First-principles data

Within GGA-PBEsol, rhombohedral AuAg3S2 [R32, No. 155] is found to have an elastic constant C13 of 39.34 GPa, an elastic constant C33 of 69.81 GPa, an elastic constant C44 of 1.83 GPa and a polycrystalline Poisson's ratio ν (Hill average) of 0.450.
Within vdW-DF-cx, 1T-PdS2 is found to have an elastic constant C13 of 47.86 GPa, an elastic constant C33 of 78.50 GPa, an elastic constant C44 of 40.24 GPa and a polycrystalline Poisson's ratio ν (Hill average) of 0.274.
Within GGA-PBEsol, trigonal Sn2SrTe3 [P-3m1, No. 164] is found to have an elastic constant C13 of 33.82 GPa, an elastic constant C33 of 65.18 GPa, an elastic constant C44 of 40.93 GPa, a polycrystalline Poisson's ratio ν (Hill average) of 0.254, a longitudinal sound velocity v_l (polycrystalline) of 3.586 km s⁻¹ and a polycrystalline shear wave velocity of 2.058 km s⁻¹.
rhombohedral CsLaSeTe [R3m, No. 160] was studied in AM05, where its elastic constant C13 equals 19.05 GPa, its elastic constant C33 equals 52.18 GPa, its elastic constant C44 equals 18.29 GPa, its polycrystalline Poisson's ratio ν (Hill average) equals 0.260, its longitudinal sound velocity v_l (polycrystalline) equals 3.205 km s⁻¹ and its polycrystalline shear wave velocity equals 1.826 km s⁻¹.
Within PBEsol+D3(BJ), tetragonal TlHg2LiS4 [I-42m, No. 121] is found to have an elastic constant C13 of 46.75 GPa, an elastic constant C33 of 61.89 GPa, an elastic constant C44 of 18.63 GPa, a polycrystalline Poisson's ratio ν (Hill average) of 0.398, a longitudinal sound velocity v_l (polycrystalline) of 3.168 km s⁻¹ and a polycrystalline shear wave velocity of 1.302 km s⁻¹.
Within GGA-PBEsol, rhombohedral CuCo3W2 [R-3m, No. 166] is found to have an elastic constant C13 of 188.0 GPa, an elastic constant C33 of 474.9 GPa, an elastic constant C44 of 130.4 GPa, a maximum spin magnetic moment on a single atom of 0.390 Bohr magnetons, a polycrystalline Poisson's ratio ν (Hill average) of 0.291 and a longitudinal sound velocity v_l (polycrystalline) of 5.833 km s⁻¹.
tetragonal VBa2O4 [I4/mmm, No. 139] was studied in GGA-PBEsol, where its elastic constant C13 equals 73.38 GPa, its elastic constant C33 equals 170.2 GPa, its elastic constant C44 equals 40.91 GPa, its maximum spin magnetic moment on a single atom equals 0.619 Bohr magnetons, its polycrystalline Poisson's ratio ν (Hill average) equals 0.293 and its longitudinal sound velocity v_l (polycrystalline) equals 5.454 km s⁻¹.
Within r²SCAN, tetragonal Mg4Rb2Cs2Sb3As [I4mm, No. 107] (fixed Cs2K2Mg4Sb3As cell) is found to have an elastic constant C13 of 13.50 GPa, an elastic constant C33 of 29.52 GPa, an elastic constant C44 of 7.58 GPa, a polycrystalline Poisson's ratio ν (Hill average) of 0.258, a longitudinal sound velocity v_l (polycrystalline) of 3.166 km s⁻¹ and a polycrystalline shear wave velocity of 1.809 km s⁻¹.
Zn2SnSiP4 [I-4] was studied in GGA-PBEsol, where its elastic constant C13 equals 61.47 GPa, its elastic constant C33 equals 123.0 GPa, its elastic constant C44 equals 60.51 GPa, its polycrystalline Poisson's ratio ν (Hill average) equals 0.261, its longitudinal sound velocity v_l (polycrystalline) equals 5.933 km s⁻¹ and its polycrystalline shear wave velocity equals 3.373 km s⁻¹.
hexagonal RuHfGe [P-6m2, No. 187] (fixed NbRuGe cell) was studied in r²SCAN, where its elastic constant C13 equals 152.1 GPa, its elastic constant C33 equals 358.9 GPa, its elastic constant C44 equals 45.19 GPa, its polycrystalline Poisson's ratio ν (Hill average) equals 0.373, its longitudinal sound velocity v_l (polycrystalline) equals 5.167 km s⁻¹ and its polycrystalline shear wave velocity equals 2.323 km s⁻¹.
Within r²SCAN, tetragonal Ni2PdFe2Mn [P4mm, No. 99] is found to have an elastic constant C13 of 145.5 GPa, an elastic constant C33 of 248.3 GPa, an elastic constant C44 of 95.51 GPa, a maximum spin magnetic moment on a single atom of 3.855 Bohr magnetons, a polycrystalline Poisson's ratio ν (Hill average) of 0.320 and a longitudinal sound velocity v_l (polycrystalline) of 5.492 km s⁻¹.
Within GGA-PBEsol, trigonal In3Fe2 [P-3m1, No. 164] is found to have an elastic constant C13 of 40.29 GPa, an elastic constant C33 of 204.1 GPa, an elastic constant C44 of 43.23 GPa, a maximum spin magnetic moment on a single atom of 2.234 Bohr magnetons, a MAE per atom (> 0 for easy axis) of 0.039 meV per atom and an E_MCA/V (easy axis positive) of 0.342 MJ/m³.
Within r²SCAN, AlB2-type WB2 [P6/mmm, No. 191] is found to have an elastic constant C13 of 284.1 GPa, an elastic constant C33 of 406.6 GPa, an elastic constant C44 of 152.0 GPa, a polycrystalline Poisson's ratio ν (Hill average) of 0.298, a longitudinal sound velocity v_l (polycrystalline) of 6.567 km s⁻¹ and a polycrystalline shear wave velocity of 3.520 km s⁻¹.
Within GGA-PBEsol, tetragonal Ni12Pd3Mn [P4/mmm, No. 123] is found to have an elastic constant C13 of 167.7 GPa, an elastic constant C33 of 281.1 GPa, an elastic constant C44 of 130.6 GPa, a maximum spin magnetic moment on a single atom of 3.136 Bohr magnetons, a polycrystalline Poisson's ratio ν (Hill average) of 0.304 and a longitudinal sound velocity v_l (polycrystalline) of 5.826 km s⁻¹.
rhombohedral Cd3MgSTe3 [R3m, No. 160] was studied in GGA-PBEsol, where its elastic constant C13 equals 30.11 GPa, its elastic constant C33 equals 70.78 GPa, its elastic constant C44 equals 11.25 GPa, its polycrystalline Poisson's ratio ν (Hill average) equals 0.357, its longitudinal sound velocity v_l (polycrystalline) equals 3.459 km s⁻¹ and its polycrystalline shear wave velocity equals 1.631 km s⁻¹.
Within HSE12s, rhombohedral ScSrS2 [R-3m, No. 166] (fixed CaScS2 cell) is found to have an elastic constant C13 of 86.09 GPa, an elastic constant C33 of 175.1 GPa, an elastic constant C44 of 93.63 GPa, a polycrystalline Poisson's ratio ν (Hill average) of 0.262, a longitudinal sound velocity v_l (polycrystalline) of 6.861 km s⁻¹ and a polycrystalline shear wave velocity of 3.898 km s⁻¹.